Compound & Space group & Case & Functional & Remark & Surface energy [J/m2] \\
\hline
intermetallic Nb₂V₃Al (101̄0) surface & P6₃/mmc & film thickness 8.4 Å & PBEsol & - & 2.71 \\
intermetallic InAl₅ (110) surface & P4/mmm & film thickness 8.3 Å & HSE06 & doubtful: it includes the strain energy of another functional's geometry & 0.70 \\
rubidium chromium chloride (RbCrCl₃) & C2/c & (110) slab, film thickness 12.0 Å & MACE-MPA-0 (machine-learned potential) & not the ground state & 0.10 \\
CsCNSe & Pnma & (100) surface, 4.0 Å film & HSE06 & - & 0.08 \\
VW2Si6 & Immm & (010) surface, 15.6 Å film & PBEsol & - & 2.70 \\
BrClPb (110) surface & Pnma & film thickness 5.9 Å & PET-OMAD-S (machine-learned potential) & - & 0.15 \\
intermetallic Hf₂MoIn (110) surface & P4/mmm & film thickness 4.8 Å & r²SCAN & - & 1.88 \\
NbNi2Zn3 & P4/mmm & (101) surface, 10.9 Å film & PBEsol & - & 2.19 \\
tantalum aluminum oxide (Ta₂AlO₆) & P4₂/mnm & (100) slab, film thickness 9.3 Å & r²SCAN & - & 1.08 \\
BaAg2In2 & P4/nmm & (100) surface, 7.2 Å film & r2SCAN+SOC & doubtful: it includes the strain energy of another functional's geometry & 0.68 \\
intermetallic CaYIr₂Ga (100) surface & Imm2 & film thickness 10.1 Å & HSEsol & doubtful: it includes the strain energy of another functional's geometry & 1.46 \\
tungsten molybdenum carbide (WMoC₂) & Imm2 & (100) slab, film thickness 7.2 Å & PET-MAD-S 1.6 (machine-learned potential) & - & 3.75 \\
δ-TiH2 & Fm-3m & (111) surface, 12.6 Å film & MACE-MPA-0 (machine-learned potential) & - & 1.42 \\
intermetallic Ir₅Rh₄ (100) surface & I4/mmm & film thickness 8.1 Å & HSE06 & doubtful: it includes the strain energy of another functional's geometry & 2.81 \\
intermetallic Pt₂NiCu₃ (100) surface & C2/m & film thickness 3.9 Å & HSE06 & doubtful: it includes the strain energy of another functional's geometry & 1.91 \\
intermetallic NiCd₃ (111) surface & Pm3̄m & film thickness 9.5 Å & r²SCAN & - & 0.64 \\